Calculated properties

Mg2NiSn (P63/mmc) by DFT (r2SCAN) => magnetic moment 0.00 μB per atom
O7 Ru2 Ti1 (P21/c) by r2SCAN+rVV10 => magnetic moment 0.00 μB per atom
B12 Be1 Co2 V4 (Immm) by DFT (r2SCAN) => magnetic moment 0.00 μB per atom
As2 Se4 Zr3 (Immm) by r2SCAN+D4 => magnetic moment 0.00 μB per atom
Ca2 O7 Os2 (Fd-3m) by DFT (r2SCAN) => magnetic moment 0.00 μB per atom
Cd2 N3 Ti4 (P-3m1) by DFT (r2SCAN) => magnetic moment 0.00 μB per atom
Bi4 C3 Sc1 (P3) by r2SCAN+rVV10 => magnetic moment 0.00 μB per atom
Y2CuO4 (Cmce) by r2SCAN+U => magnetic moment 0.00 μB per atom